Simulation summary

With HSE06 on r²SCAN geometries, we obtain for the recoil ejection of F from the surface of hydrogen-terminated Si0.5Ge0.5 (100)-(2×1) with singly capped dimer atoms, modified by adding 3.3 × 10¹⁴ cm⁻² of HF (kick along the outward normal to the F atom, which has 1 F-Si bond to the surface and is outermost, 1.22 nm² cell at 0 K) (remark: not checked against measurements) a vertical dissociation energy for removing a neutral fluorine atom at fixed geometry of 6.57 eV.

With DFT-r2SCAN, we obtain for an isolated 3.22 nm thick (010) slab of ZrSi2 [Cmcm] (21 atomic layers, both faces Si-terminated and cut 2.14 Å above the next Zr layer) a g(E_F), electronic density of states per atom at the Fermi level of 0.309 states/(eV atom).

With r²SCAN+rVV10, we obtain for the reaction Al-O + H2O → Al-OH + H-O of one molecule with one Al-O bond in LaAlO3 glass (at one 1.78 Å bond picked as typical, with the attacked Al bonded to 4 O, and the leaving O to 2 Al and 1 La at angles of 114° and 122° to the bond) (remark: a learned potential made the glass; other bonds change too) a ZPE correction to the energy of the reactant complex (relative to the isolated molecule and pristine glass) of 0.14 eV and a ZPE correction to the reaction energy (from the gas-phase molecule and pristine glass) of 0.11 eV.

With transition-state theory on PBEsol with r²SCAN+rVV10's prefactor, we obtain for a single Al adatom at an W-substituted B-type step of Al(111), with every second edge atom replaced by W (remark: the same calculation in r2SCAN+rVV10 missed its lab check on barriers; the added element's arrangement is assumed) a per-path rate constant for hopping along the foot of the step at 25 °C of 0.00013 s⁻¹, a per-path rate constant for hopping along the foot of the step at 100 °C of 0.27 s⁻¹, a per-path rate constant for hopping along the foot of the step at 250 °C of 1600 s⁻¹ and a per-path rate constant for hopping along the foot of the step at 400 °C of 200000 s⁻¹.

Calculations on H interstitial at the perfect screw (0°) dislocation in InP [F-43m] (Burgers vector 1/2⟨110⟩, line along ⟨110⟩, core structure: glide set, reconstructed with a double period, one defect per 16.7 Å of line) with DFT-r2SCAN (remark: not checked against measurements) yield a (+1/-1) transition level above the bulk valence band maximum for the defect at the dislocation core of 0.80 eV.

Calculations on Zn+Hf co-substituted Al0.75Sc0.25N in the zinc blende structure (cation site fractions: Zn 2.08%, Hf 2.08%) (stress-free, one quasi-random Al34Sc12HfZnN48 cell) with HSE06 on r²SCAN+rVV10 geometries (remark: not checked against measurements) yield a relative energy with respect to the wurtzite phase of 110.2 meV per formula unit.

With B2GP-PLYP-D3(BJ)//ωB97X-D3(BJ), we obtain for the gas-phase dissociative ionization e⁻ + PdMe2(PMe3) → PdMe(PMe3)⁺ + CH3 + 2 e⁻ (remark: not checked against measurements) a thermochemical reaction threshold ΔE(0 K) of 7.75 eV.

With r²SCAN+rVV10//rev-vdW-DF2, we obtain for the reaction Ru(cymene)(tmm)* → Ru(tmm)* + cymene* on Ru(0001) precovered with 7.5 NH per nm² (1.59 nm² cell, cymene: p-cymene, tmm: trimethylenemethane) (remark: the same calculation in rev-vdW-DF2 missed its lab check on clean surfaces' barriers; the layer has a lower arrangement that the search missed; the path may rise further; only an estimate, as no saddle converged) an activation barrier relative to the adsorbed reactant of 0.76 eV and an E_TS relative to the gas-phase reactant of -0.42 eV.

With RPBE//r²SCAN+rVV10, we obtain for the etch step (*Ge)SiCl3 + HCl(g) → *GeH + SiCl4(g) (HCl breaking the last Si-Ge back bond) on (111) surface of germanium with every outermost atom terminated by a single hydrogen atom (1.25 nm² cell) (remark: r2SCAN+rVV10 missed its lab check on barriers) an E(TS) − E(adsorbed reactants) of 1.99 eV, a TS energy relative to isolated reactants of 2.08 eV, a reverse barrier height measured from the adsorbed product state of 2.70 eV and an effective activation energy E_a,eff (largest rise from any state to any subsequent state, desorption included) of 2.08 eV.

Calculations on the gas-phase ion-pair formation e⁻ + GaH2(NMe2) → GaH2⁻ + NMe2⁺ (rearranged) + e⁻ with ωB97M-V//ωB97X-D3(BJ) (remark: not checked against measurements) yield a thermochemical reaction threshold ΔE(0 K) of 7.98 eV.

With DFT-r2SCAN, we obtain for CdS [F-43m] (in tension along [111], other stresses relaxed) a lateral strain ε_lat normal to the plane containing the load axis and [1-10] at 1% longitudinal tensile strain of -0.3 %, a lateral strain ε_lat normal to the plane containing the load axis and [1-10] at 2.5% longitudinal tensile strain of -0.8 %, a lateral strain ε_lat normal to the plane containing the load axis and [1-10] at 5% longitudinal tensile strain of -1.5 %, a lateral strain ε_lat normal to the plane containing the load axis and [1-10] at 7.5% longitudinal tensile strain of -2.2 %, a lateral strain ε_lat normal to the plane containing the load axis and [1-10] at 10% longitudinal tensile strain of -2.8 % and a lateral strain ε_lat normal to the plane containing the load axis and [1-10] at 12.5% longitudinal tensile strain of -3.3 %.

With ωB97M-V/SMD//B3LYP-D4, we obtain for aqueous Si–N hydrolysis of the SiF3-NHSiF3 cluster model of SiN_x with water as the attacking species (3 further explicit waters, in pure water, associative path) (remark: this method missed its lab check; ωB97M-V's Si-N barriers are far below those from measured etch rates) a gas-phase electronic energy component of the Gibbs free energy of activation at 25 °C of 57.1 kJ mol⁻¹, an implicit solvation contribution to the free energy barrier at 25 °C of -14.3 kJ mol⁻¹, a zero-point energy contribution to the Gibbs free energy of activation at 25 °C of -9.4 kJ mol⁻¹, a thermal contribution to the activation enthalpy (excluding zero-point energy) at 25 °C of -1.0 kJ mol⁻¹ and a −TΔS contribution to ΔG‡ at 25 °C of 2.5 kJ mol⁻¹.

Calculations on interstitial Cl at the ⟨100⟩ edge dislocation in W [Im-3m] (Burgers vector ⟨100⟩, line along ⟨011⟩, glide plane (011), one defect per 8.9 Å of line) with DFT-PBEsol yield a Cl nearest-neighbour distance in bulk of 2.14 Å and a Löwdin charge of Cl in the bulk of 0.62 e.

Calculations on a single N atom inserted into amorphous W64B20N16 (mean over cells) with DFT-r2SCAN (remark: not checked against measurements; a site's energy may be too low, if the glass itself settled; a most stable site has a host atom moved to another place, and a lower one may have been missed; a cell of the glass isn't fully settled; a learned potential made the glass) yield a quantum zero-point correction to the solution energy at the preferred site from molecular N2 gas of 0.02 eV.

With DFT-r2SCAN, we obtain for an O atom (bonded to 1 In and 2 Ga; 3.82 Å from the defect) at an O vacancy holding one H (charge +1; as H on metal; the missing O was bonded to 1 In and 2 Ga; nearest metals Ga at 1.8 Å, Ga at 1.9 Å, In at 2.4 Å, Ga at 3.2 Å and Ga at 3.5 Å) in In-Ga-Zn oxide (amorphous, 1:4:1 metal atomic ratio) (remark: not checked against measurements; a learned potential made the glass; without the cell's charged background, about 0.2 eV higher per unit of positive charge; with the core hole its sign may differ) an initial-state O 1s binding energy relative to the average for oxygen in the defect-free film of -0.28 eV and an O 1s binding energy shift in the initial-state approximation, relative to the same atom without the defect of 0.07 eV.

Calculations on the second transition state in the aqueous cleavage of the Ge-O bond of Ge(OH)3-OSiH3 (a cluster model of SiGe's oxide) by OH⁻ (1 further explicit water, etchant at 1 mol/L, associative path; at this point: Ge-O breaks) with ωB97M-V/SMD//B3LYP-D4 yield a Wiberg index of the scissile Ge–O bond to the leaving group of 0.14, an IAO partial charge of the central Ge of 1.75 e and a charge of the departing O atom in the intrinsic atomic orbital basis of -1.07 e.